First-principles data

Task: estimate the r²SCAN result for BaPtTeO6 in P312.
Answer: bulk modulus K 103 GPa